Computed values

[rSCAN] GeSi2 [P3m1]: theoretical smallest direct gap = 1.495 eV
[PET-OMat-S (machine-learned potential)] BaTl2 [P63/mmc], (10-10) surface, 9.1 Å film: surface energy = 0.6 J/m²